DFT results

r²SCAN predicts that HfTi2Ga4 intermetallic (I4/mmm) has a volume per atom of 16.3 Å³ per atom.
r²SCAN predicts that TaOs intermetallic (Pmma) has a volume per atom of 16.0 Å³ per atom.
r²SCAN gives TiAl3-type Pd3In (I4/mmm) a hyperbolic bandwidth of 0.00 eV, a chroma C* of 5, a CIELAB lightness of 83, a CIELAB a* of -1, a b* value of 5 and a lowest of the three principal plasma energies of 5.59 eV.
r²SCAN with the coupling to phonons predicts that TiRuRhIn intermetallic (P4/nmm) has a γ (r2SCAN) of 1.40 mJ/(mol K²).